DFT results

We ran HSE06 hybrid DFT on the O–Cl complex (O<sub>i</sub>–Cl<sub>C</sub>) in 4H-carborundum (4H polytype, charge 0, spin 1/2, on the quasi-cubic site of C, about Cs symmetry, nucleus: C with 4 Si at 1.85 to 1.89 Å, 1.85 Å from the atom with the most spin, mean of 2 alike) and found that its isotropic ¹³C hyperfine coupling constant is 59.4 MHz, its anisotropic ¹³C HFC A<sub>aniso</sub> (A∥ = A<sub>iso</sub> + 2A_aniso) is 1.93 MHz, its Voronoi spin population of the atom is 0.037 electrons, its s-projected spin magnetization within the atom's PAW sphere is 0.008 electrons and its integrated p spin density inside the atomic PAW sphere is 0.007 electrons.